compound & symmetry & case & method & remark & ΔE$_f$ [eV] \\
\hline
tetragonal HfCaLi$_2$F$_8$ & I-4, #82 & neutral Hf self-interstitial, 24-atom simulation cell, with respect to the elemental phases & hybrid DFT (HSE06) & - & 5.77 \\
Cd3B2O6 & P-1 & neutral B vacancy (site 1 of 2), 44-atom cell, from the pure elements & hybrid DFT (HSE06) & - & 9.20 \\
orthorhombic SnSi$_7$C$_2$Ge$_6$ & Imm2, #44 & neutral Sn-on-Si antisite (next to 4 Ge), 32-atom simulation cell, with respect to the elemental phases & DFT (PBEsol) & - & 1.15 \\
trigonal Al$_6$Cu$_3$Ni & P3m1, #156 & neutral Cu vacancy (site 3 of 3), 30-atom simulation cell, with respect to the elemental phases & PET-OMat-S (machine-learned potential) & - & 0.86 \\
trigonal Al$_5$NiLa$_3$ & P31m, #157 & neutral Ni-on-Al antisite (9-fold site), 27-atom simulation cell, with respect to the elemental phases & MACE-MPA-0 (machine-learned potential) & - & 0.06 \\
monoclinic AlAg$_2$ & Cm, #8 & neutral Ag vacancy (site 1 of 4), Al-rich environment, 36 atoms per supercell & TM & doubtful: it includes the strain energy of another functional's geometry & 1.16 \\
triclinic In$_7$Rh$_4$Y$_3$ & P-1, #2 & neutral Rh-on-In antisite (site 2 of 4), 28-atom simulation cell, with respect to the elemental phases & DFT (r2SCAN) & - & 0.51 \\
LaY3O6 & R3 & neutral Y vacancy (site 3 of 3), 70-atom cell, from the pure elements & SevenNet-0 (machine-learned potential) & - & 10.99 \\
orthorhombic Fe$_{12}$Zr & Immm, #71 & neutral N interstitial defect, Fe-rich environment, 26 atoms per supercell & DFT (r2SCAN) & - & -1.87 \\
tetragonal Ni$_2$YSiP & I4mm, #107 & neutral Si-on-Ni antisite, 25-atom simulation cell, with respect to the elemental phases & DFT (r2SCAN) & - & 2.16 \\
orthorhombic Sn$_2$Rh$_2$Cu & Pmma, #51 & neutral Sn self-interstitial, 30-atom simulation cell, with respect to the elemental phases & N12 & doubtful: it includes the strain energy of another functional's geometry & -0.19 \\
rhombohedral Cu$_9$Zr$_2$Y & R-3m, #166 & neutral Cu vacancy (site 3 of 3), 36-atom simulation cell, with respect to the elemental phases & hybrid DFT (HSE06) & doubtful: it includes the strain energy of another functional's geometry & 1.28 \\
orthorhombic MoNbTa$_2$Se$_8$ & Imm2, #44 & neutral Ta self-interstitial, 24-atom simulation cell, with respect to the elemental phases & DFT (r2SCAN) & doubtful: it includes the strain energy of another functional's geometry & -0.85 \\
triclinic W$_3$TaS$_7$Te & P1, #1 & neutral S vacancy (site 4 of 7), 24-atom simulation cell, with respect to the elemental phases & PET-OMAD-S (machine-learned potential) & doubtful: it includes the strain energy of another functional's geometry & 3.52 \\
γ-VH2 & Fm-3m & neutral O interstitial, 24-atom cell, V-rich & hybrid DFT (HSE06) & doubtful: it includes the strain energy of another functional's geometry & -4.33 \\
2H-SnS2 & P-3m1 & neutral H interstitial, 27-atom cell, S-rich & SevenNet-0+D3(BJ) (machine-learned potential) & - & -0.06 \\
trigonal Ga$_2$Hf$_8$C$_3$N$_3$ & P-3m1, #164 & neutral Hf vacancy (next to 3 N), 48-atom simulation cell, with respect to the elemental phases & BLYP & doubtful: it includes the strain energy of another functional's geometry & 2.12 \\
hexagonal Ga$_3$RuZr$_2$ & P6$_3$/mmc, #194 & neutral Zr vacancy, 36-atom simulation cell, with respect to the elemental phases & DFT (r2SCAN) & - & 2.08 \\
rhombohedral GaHf$_2$C & R3m, #160 & neutral Ga-on-C antisite, 28-atom simulation cell, with respect to the elemental phases & MS1 & doubtful: it includes the strain energy of another functional's geometry & 4.06 \\
InGa4AlP6 & Pmm2 & neutral Al-on-Ga antisite (site 4 of 4), 24-atom cell, from the pure elements & DFT-LDA & doubtful: it includes the strain energy of another functional's geometry & -0.43 \\
monoclinic Rh$_4$Mg$_8$Ca & C2/m, #12 & neutral Rh vacancy, 26-atom simulation cell, with respect to the elemental phases & DFT (r2SCAN) & - & 2.01 \\
monoclinic Al$_3$Sc$_4$N$_7$ & C2/m, #12 & neutral Al vacancy (site 2 of 2), 42-atom simulation cell, with respect to the elemental phases & hybrid DFT (HSE06) & doubtful: it includes the strain energy of another functional's geometry & 9.58 \\
orthorhombic AsOF & Pna2$_1$, #33 & neutral O vacancy, 24-atom simulation cell, with respect to the elemental phases & rVV10 & doubtful: it relaxed to a cell whose proportions differ from the given one's by over 8% & 3.18 \\
W2GeSi3 & P21/m & neutral W vacancy (next to 2 Ge and 8 Si), 24-atom cell, from the pure elements & DFT (r2SCAN) & - & 2.89 \\